Calculated properties

compound & case & method & remark & result \\
\hline
dissociation of adsorbed SiBr2(CH3)2 into adsorbed SiBr(CH3)2 and Br on W(110) & - & rev-vdW-DF2 & not checked against measurements & reaction energy (each species adsorbed separately) 0.09 eV \\
α-cristobalite SiO2(101) surface with a single-silanol density of 4.9 nm⁻² & reaction OH* + aniline → NHPh* + H2O, 1.63 nm² surface unit cell & HSE06-D3(BJ)//r2SCAN+rVV10 & not checked against measurements & reaction energy (from the separated reactants to the adsorbed products) -0.09 eV; reaction energy (from the separated reactants to the separated products) 0.51 eV; reaction energy (from the separated reactants to the separated products, with the surface annealed) 0.05 eV; desorption energy of the gaseous product 0.60 eV \\
dissociation of adsorbed CHCCHCHCCH into adsorbed CHCCHCHCC and H on Mo(111) & - & rev-vdW-DF2 & not checked against measurements & reaction energy (each species adsorbed separately) -0.26 eV \\
Si(100)-(2×1) slab fully Br-capped at the dimers, one Br per dimer atom & etch step (*Si)2(*SiBr)SiBr + HBr(g) → (*Si)(*SiBr)SiBr2 + *SiH (HBr breaking the Si-Si back bond), surface unit cell of 1.18 nm² & HSE06-D3(BJ)//r2SCAN+rVV10 & not checked against measurements; other bonds change too; the product probably lies well above its usual form & reaction energy (from the separated reactants to the product) 0.95 eV \\
the reaction CH3N(C)CH3* → N(CH3)2* + C* on Al/Ni-terminated NiAl(110) & - & optB88-vdW//rev-vdW-DF2 & not checked against measurements & reaction energy (each species adsorbed separately) 0.12 eV \\
the reaction CH2NH* → CHNH* + H* on Si-terminated HfSi(210) (axes b < c < a) & - & rev-vdW-DF2 & not checked against measurements & reaction energy (each species adsorbed separately) 0.20 eV \\
the reaction CH2C(O)CHCHCHCH* → CH2C(O)CHCCHCH* + H* on Rh(111) & - & RPBE//rev-vdW-DF2 & not checked against measurements & reaction energy (each species adsorbed separately) 0.01 eV \\
clean (001) surface of C54-TiSi2 & reaction HfCpCl3 → HfCl3* + C5H5* (HfCpCl3 = trichloro(cyclopentadienyl)hafnium), 1.57 nm² surface unit cell & rev-vdW-DF2//r2SCAN+rVV10 & not checked against measurements; other bonds change too; the slab has a lower form & reaction energy (from the separated reactants to the adsorbed products) -2.95 eV \\